| Crystal | Symmetry | Case | Functional | Remark | Result |
|---|---|---|---|---|---|
| the gas-phase dissociative ionization e⁻ + AsMe2(NHtBu) → AsMe(NHtBu) + CH3⁺ + 2 e⁻ | - | - | CCSD(T)//ωB97X-D3(BJ) | not checked against measurements | thermodynamic threshold energy at 0 K 12.42 eV |
| HF₂⁻ cleavage of Si-O in Si(CH₂CH₂CF₃)(OH)₂-OSiH₃(aq), a cluster model of a low-κ film or a silane monolayer | - | 3 further explicit waters, etchant at 1 mol/L, associative path | ωB97M-V/C-PCM//B3LYP-D4 | this method missed its lab check | ΔG(separated reactants → reactant complex) at 25 °C 28.4 kJ mol⁻¹; ΔG of TS1 for Si-F bond formation at 25 °C with respect to the separate reactants 57.2 kJ mol⁻¹; ΔG of the adduct intermediate with respect to the separate reactants at 25 °C 44.9 kJ mol⁻¹; ΔG_TS2 (Si-O breaking + H transfer, T = 25 °C, relative to the free reactants) 48.8 kJ mol⁻¹; Gibbs free energy change from the separated reactants to the product complex at 25 °C 19.5 kJ mol⁻¹ |
| tungsten at the coincidence interface joining Ir(111) to bcc Ta(110) | - | one solute atom per 0.77 nm², matched at 6:5 surface cells, rotated by 19.5°, Ta strained by 0.8% and -1.3% | r²SCAN | not checked against measurements; an idealized interface, with no sites tried inside the Ta; the conductor would break within itself first | solute energy on the Ta cleavage surface minus that on a substitutional site in bulk Ir (negative means segregation) 3.13 eV |
| the aqueous cleavage of the Sn-O bond of Sn(OH)3-OSn(OH)3 (a cluster model of SnO2) by HF2⁻ | - | no further explicit waters, etchant at 1 mol/L, a path on which the metal first binds the new group | ωB97M-V/C-PCM//B3LYP-D4 | this method missed its lab check; includes the metal's uptake of water; the metal may hold too few waters; with so few waters the separated reactants lie too high, so the etchant seems too reactive; forms with a further bridge, which can be much lower, were left out | free energy of intermediate 1 (bond not yet cleaved, new ligand other than water bound to the metal) at 25 °C with respect to the separated reactants -69.3 kJ mol⁻¹; relative free energy of TS2 at 25 °C (Sn-F bond formation, separated reactants taken as zero) -35.9 kJ mol⁻¹; G(INT2) − G(separated reactants) at 25 °C (bond intact, new non-aqua ligand on the metal) -107.3 kJ mol⁻¹; G(TS3, H transfer) − G(isolated reactants) at 25 °C -57.4 kJ mol⁻¹ |
| ditungsten nitride | I4₁/amd | Pd interstitial | r²SCAN | - | Bader charge on Pd -0.89 e; μ(Pd) 0 Bohr magnetons; relaxation volume 22.9 Å³; minimum Pd-W distance 2.33 angstrom; minimum Pd-N distance 2.81 angstrom |
| gas-phase protolysis MoHCp(CO)3 + HCOOH → MoH(HCOO)(CO)3 + CpH | - | - | PBE0-D3(BJ)//ωB97X-D3(BJ) (ωB97X-V for some structures) | the same calculation in ωB97M-V missed its lab check on transition metals' reaction enthalpies | reaction enthalpy ΔHr (298 K) 130.8 kJ mol⁻¹ |
| bare GaN(10-10) | - | band of the rock of CH3 bonded to N (mixed with the antisymmetric deformation of CH3 bonded to N; the highest in wavenumber of 3 such; 4 modes per cell) at the reacting site after the step Hf(NMe2)4 → Hf(NMe2)3* + NMe2*, 1.0 nm² cell | GGA-PBEsol | the product may have lower forms | intensity-weighted centroid of the harmonic frequencies 1218 cm^-1 |
| gas-phase dissociative ionization e⁻ + CoCp(NMe3) → Co(NMe3) + Cp⁺ + 2 e⁻ | - | - | PBE0-D3(BJ)//ωB97X-D3(BJ) | not checked against measurements | thermodynamic threshold energy at 0 K 11.62 eV |
| clean cubic TaN(100) in a distorted geometry | - | Si atom (in C3H9Si; bonded to 3 C, and to N of the surface) of reacted SiMe3(OMe) (split into C3H9Si (on N) and CH3O (on Ta)), coverage 0.65 per nm² | r2SCAN ΔSCF on r2SCAN+rVV10 geometries | its lab check passed, but had no case like this; the thin slab distorts; the surface is metastable, as it has a lower form; the slab is probably too thin, so it may be 0.4 eV off; other products may be lower | binding energy of the Si 2p3/2 photoemission line (zero at the Fermi level, calibrated using one measured line) 101.40 eV |
| ditantalum nitride | P-31m | Sbᵢ migration | r²SCAN | - | net atomic charge of Sb from Bader analysis, lowest-energy state -0.96 e; magnetic moment of Sb in the lowest-energy state 0 Bohr magnetons; ΔV_rel (ground state) 27.8 Å³; nearest antimony-tantalum separation in the lowest-energy state 2.50 angstrom; nearest antimony-nitrogen separation in the lowest-energy state 3.17 angstrom |
| amorphous In-Ga-O with In:Ga = 3:1 | - | In atom (bonded to 5 O at 2.08 to 2.28 Å), defect-free, quenched sample 5 | r2SCAN with semicore states | such values missed their lab check, which had only other elements; a learned potential made the glass | nuclear quadrupole interaction constant C_Q(¹¹⁵In) 158 MHz |
| conversion of one adsorbed N₂H₄ to 2 adsorbed NH₂ species on the iridium (211) surface precovered by CH₂CHCH₂ at an areal density of 1.8 per nm² | - | 1.09 nm² cell | harmonic transition-state theory on r2SCAN+rVV10//rev-vdW-DF2 | the same calculation in rev-vdW-DF2 missed its lab check on clean surfaces' barriers; any barrier to entering the layer is left out | log10 of the reactive sticking probability at 300 °C, assuming no blocking by the layer 0.0 |
| Pd-Al compound Pd₂Al₃ | P-3m1 | D513 structure, in shear on (10-11) along [-12-10], other stresses relaxed | GGA-PBEsol | the indices depend on the axes' setting, which may be turned 180° about c from the usual one | true shear stress τ at γ = 1.4% 1.05 GPa; true shear stress τ at γ = 3.5% 2.59 GPa; true shear stress τ at γ = 7% 4.95 GPa; true shear stress τ at γ = 10.5% 7.19 GPa; true shear stress τ at γ = 14% 9.16 GPa; true shear stress τ at γ = 17.5% 10.8 GPa |
| adsorbate-free Y₂O₃(111) in the bixbyite structure | - | Cl atom (bonded to Mo, and to Y of the surface; Cl-Mo 2.67 Å, Cl-surface Y 2.77 Å) of intact adsorbed MoO2Cl2, coverage 0.52 per nm² | r2SCAN ΔSCF on r2SCAN+rVV10 geometries | its lab check passed, but had no case like this; partly dissociated, with a bond stretched by over 18%; at best metastable, as a reacted form is lower | BE(Cl 2p3/2) relative to E_vac of the surface prior to adsorption (single-line experimental calibration) 203.44 eV |
| gaseous YCl2(OtBu) | - | name: (tert-butoxo)dichloroyttrium | G0W0@ωB97X-D3(BJ)//ωB97X-D3(BJ) | not checked against measurements | binding energy of occupied level 13, counted from the highest, with levels of like energy grouped 22.7 eV; binding energy of occupied level 14, counted from the highest, with levels of like energy grouped 23.5 eV; binding energy of occupied level 15, counted from the highest, with levels of like energy grouped 23.7 eV; binding energy of occupied level 16, counted from the highest, with levels of like energy grouped 24.8 eV; binding energy of occupied level 17, counted from the highest, with levels of like energy grouped 29.7 eV; binding energy of occupied level 18, counted from the highest, with levels of like energy grouped 33.4 eV |
| wurtzite aluminum nitride | - | substitutional Be impurity at the Al site next to a substitutional Ge impurity at the Al site, charge -1, spin 1/2, about Cs symmetry, nucleus: Be with 4 N at 1.79 to 1.84 Å, part of the defect, 3.15 Å from the atom with the most spin | HSE | this charge is never the stable one | ⁹Be Fermi contact parameter -2.79 MHz; dipolar hyperfine coupling constant T of ⁹Be (A∥ = a_iso + 2T) -0.47 MHz; ⁹Be quadrupole coupling constant 0.05 MHz; atomic spin population (Voronoi partitioning) 0.013 electrons; atomic s spin population ρs (PAW sphere) 0.002 electrons; p-orbital spin population in the atom's PAW sphere 0.005 electrons |
| reaction Zr(CH3)Cp2* → Zr(CH3)(Cp)* + (Cp)* on Al-terminated D023-ZrAl3(110) | - | - | harmonic transition-state theory on optB88-vdW//rev-vdW-DF2 | the same calculation in rev-vdW-DF2 missed its lab check on barriers; the barrier may be far too high, as the path may not begin at the reactant's lowest pose | log10 of the rate constant of the forward reaction in s⁻¹ at 200 °C 4.5; log10 of the rate constant of the forward reaction in s⁻¹ at 300 °C 6.0; log10 of the rate constant of the forward reaction in s⁻¹ at 400 °C 7.1; common logarithm of the rate constant of the back reaction in s⁻¹ per site, at 300 °C and unit coverages 2.6 |
| SiF₃CH₃* → CH₃* + SiF₃* step on the Ni/Si-terminated NiSi(010) slab (bulk axes ordered b < a < c) | - | - | RPBE//rev-vdW-DF2 | only an estimate, as no saddle converged; the reactant is unbound in this method, so this means little | ETS − EIS, with the adsorbed reactant as initial state 1.48 eV |
| GaF₃(01-12) with an extra GaF₃ formula unit | - | reaction Ga(NH3)* + 3 F* → GaF3(NH3)(g) at the added Ga atom (originally bonded to 6 F), 2.01 nm² cell | HSE06-D3(BJ)//r2SCAN+rVV10 | not checked against measurements | etch product desorption energy 2.69 eV |
| reaction of [Ba(H₂O)₉]²⁺ with HO₂⁻ in water to give [Ba(HO₂)(H₂O)₈]⁺ and H₂O | - | ligand, in any protonation state: peroxide | ωB97M-V/SMD//B3LYP-D4 with 12 explicit outer waters | this method missed its lab check; the method's mean absolute error on like measurements is 2.5 log units | binding constant expressed as log10 K at 25 °C 0.5; standard molar Gibbs energy of reaction at 25 °C -2.6 kJ mol⁻¹ |
| monoclinic ZrO2 | P21/c | Ti on Zr's site next to a vacancy of O, charge -1, spin 1/2, on the O site with 3 Zr at a mean 2.09 Å, about C1 symmetry, nucleus: Zr with 6 O at 2.04 to 2.29 Å, 3.36 Å from the atom with the most spin | r2SCAN on HSE06 geometries | hardly checked against measurements for such a metal; the isotropic part is numerically unsure by about 3 MHz; the isotropic part lacks core polarization; in a test radical the isotropic part was over 25% off the all-electron value | ⁹¹Zr Fermi contact term A_iso 19.9 MHz |
| bare GaAs(110) | - | surface Ga atom (bonded to 3 As, and to O of the adsorbate; 0.4 Å below the adsorbate-free surface's top heavy atom) beside intact adsorbed RuO4, coverage 0.74 per nm² | r2SCAN ΔSCF on r2SCAN+rVV10 geometries | its lab check passed, but had no case like this; partly dissociated, with a bond stretched by over 18%; its calibration, in a metal, may not carry over; a bond of the surface opens | BE(Ga 2p3/2) relative to E_vac of the surface prior to adsorption (single-line experimental calibration) 1121.42 eV |
| hydrolysis of SiF₃–N(CH₃)SiH₃ (a cluster mimicking SiCN) at the Si–N bond promoted by H₃PO₄(aq) | - | 3 further explicit waters, etchant at 1 mol/L, associative path | PBE0-D3(BJ)/SMD//B3LYP-D4 | this method missed its lab check | ΔG(separated reactants → reactant complex) at 25 °C 27.0 kJ mol⁻¹; ΔG of TS1 for Si-O bond formation at 25 °C with respect to the separate reactants 35.9 kJ mol⁻¹; ΔG(INT1, adduct) at 25 °C relative to separated reactants 13.3 kJ mol⁻¹; ΔG(TS2, 2 H transfers) vs. separated reactants at 25 °C 31.5 kJ mol⁻¹; Gibbs energy ΔG of the 2nd intermediate (addition complex) relative to the infinitely separated reactants at 25 °C -17.3 kJ mol⁻¹; G(TS3, Si-O forming) − G(separated reactants) at 25 °C 6.7 kJ mol⁻¹ |
| (-111)-oriented monoclinic HfO₂ with a bare surface | - | band of the rock of CH3 bonded to Si (mixed with the antisymmetric Si-C stretch of CH3 bonded to Si; the 3rd highest in wavenumber of 3 such; 3 modes per cell) at the reacting site after the step SiMe3Cl → SiMe3* + Cl*, 1.3 nm² cell | r2SCAN+rVV10 | the product may have lower forms | relative weight of the specified vibration in the band 65 % |